Within r2SCAN+U shifted to the HSE06 gap, AcVO3 (Imma, #74) is found to have a theoretical onset above band gap of 0.05 eV, an onset of direct absorption at 10 per μm of 2.84 eV, a direct absorption at 589 nm of 0.00 per μm and an efficiency of an ideal solar cell 0.5 μm thick by direct absorption of 8.3 %.